Computed values

* Gd₂SeP (space group #166), biaxially strained by +1% in the (0001) plane: PET-OMat-S (machine-learned potential) E_strained − E_unstrained 1.770 meV/atom, half-trace of the in-plane stress tensor (compression negative) 1.160 GPa
* HfZr2TiO8 (space group I-4), +0.5% biaxial strain in the (110) plane: PBE E_strained − E_unstrained 0.120 meV/atom, half-trace of the in-plane stress tensor (compression negative) 0.437 GPa
* GeSi13 (space group R3m), +3.6% biaxial strain in the (0001) plane: PBEsol E_strained − E_unstrained 32.59 meV/atom, half-trace of the in-plane stress tensor (compression negative) 6.793 GPa
* trigonal Se (space group P3221), +2% uniaxial strain along [0001], other dimensions held: MACE-MPA-0+D3(BJ) (machine-learned potential) (remark: doubtful: it relaxed to a cell whose proportions differ from the given one's by over 8%) E_strained − E_unstrained 1.747 meV/atom, uniaxial stress (+ tensile, − compressive) 0.970 GPa
* SiO₂ (space group #227), biaxially strained by +2% in the (110) plane: BKS (force field) E_strained − E_unstrained 11.58 meV/atom, half-trace of the in-plane stress tensor (compression negative) 5.475 GPa
* Pt₄GeSi₃ (space group #6), biaxially strained by -0.5% in the (001) plane: PET-OMAD-S (machine-learned potential) E_strained − E_unstrained 0.618 meV/atom, half-trace of the in-plane stress tensor (compression negative) -1.292 GPa
* LiNbO3-type MnSnO₃, biaxially strained by -2% in the (0001) plane: rigid-ion Morse (force field) E_strained − E_unstrained 8.758 meV/atom, half-trace of the in-plane stress tensor (compression negative) -6.025 GPa
* quartz-type GaPO₄, [11̄00]–[0001] shear strain: +4.5%: r2SCANh (remark: doubtful: it includes the strain energy of another functional's geometry) E_strained − E_unstrained 3.404 meV/atom
* α-Si₃N₄, +1% equibiaxial strain in (0001), other strain components zero: PBE E_strained − E_unstrained 3.470 meV/atom, half-trace of the in-plane stress tensor (compression negative) 5.208 GPa
* GaInAsSb (space group #25), +2% axial strain in the [010] direction: PBE E_strained − E_unstrained 2.553 meV/atom, uniaxial stress (+ tensile, − compressive) 1.381 GPa
* In₄AlSb₅ (space group #44), [100]–[001] shear strain: +1.12%: PBEsol E_strained − E_unstrained 0.343 meV/atom, shear component of the stress tensor 0.301 GPa
* TiWZn₆ (space group #123), biaxially strained by +3% in the (001) plane: PET-OMat-S (machine-learned potential) E_strained − E_unstrained 14.03 meV/atom, half-trace of the in-plane stress tensor (compression negative) 4.712 GPa
* CuPt-type InGaAs₂, biaxially strained by -1% in the (0001) plane: PBEsol E_strained − E_unstrained 2.163 meV/atom, half-trace of the in-plane stress tensor (compression negative) -1.326 GPa
* BaSrRu₂O₆ (space group #38), biaxially strained by -1.2% in the (001) plane: MACE-MPA-0 (machine-learned potential) E_strained − E_unstrained 3.053 meV/atom, half-trace of the in-plane stress tensor (compression negative) -3.096 GPa
* HfTiN (space group #65), biaxially strained by -3% in the (010) plane: PET-OMat-S (machine-learned potential) E_strained − E_unstrained 32.48 meV/atom, half-trace of the in-plane stress tensor (compression negative) -12.97 GPa
* Cd5S3Se2 (space group R3m), -1% biaxial strain in the (0001) plane: r2SCAN E_strained − E_unstrained 1.544 meV/atom, half-trace of the in-plane stress tensor (compression negative) -0.934 GPa
* WC-type NbN (space group #187), biaxially strained by -0.75% in the (112̄0) plane: SevenNet-l3i5 (machine-learned potential) E_strained − E_unstrained 2.716 meV/atom, half-trace of the in-plane stress tensor (compression negative) -5.210 GPa
* zinc-blende InSb (space group F-43m), -1% biaxial strain in the (111) plane: PBEsol E_strained − E_unstrained 2.272 meV/atom, half-trace of the in-plane stress tensor (compression negative) -0.925 GPa
* Sn₂Ge₂SSe₃ (space group #6), biaxially strained by -2% in the (001) plane: r2SCAN+rVV10 E_strained − E_unstrained 5.904 meV/atom, half-trace of the in-plane stress tensor (compression negative) -1.887 GPa
* BiAsN₂F₂ (space group #15), [001]–[010] shear strain: +3%: PET-MAD-S 1.6+D3(BJ) (machine-learned potential) E_strained − E_unstrained 0.742 meV/atom, shear component of the stress tensor 0.476 GPa
* hcp Os, +1% axial strain in the [112̄0] direction: PET-OMat-S (machine-learned potential) E_strained − E_unstrained 2.514 meV/atom, uniaxial stress (+ tensile, − compressive) 5.449 GPa
* InTe (space group #194), biaxially strained by -3.6% in the (0001) plane: PET-OMAD-S+D3(BJ) (machine-learned potential) E_strained − E_unstrained 17.85 meV/atom, half-trace of the in-plane stress tensor (compression negative) -2.588 GPa
* InGa₂AlO₆ (space group #8), biaxially strained by +1.5% in the (001) plane: PBE E_strained − E_unstrained 4.452 meV/atom, half-trace of the in-plane stress tensor (compression negative) 4.329 GPa
* WSSe (space group R3m), +1.5% biaxial strain in the (0001) plane: PBE+D3(BJ) E_strained − E_unstrained 6.525 meV/atom, half-trace of the in-plane stress tensor (compression negative) 3.772 GPa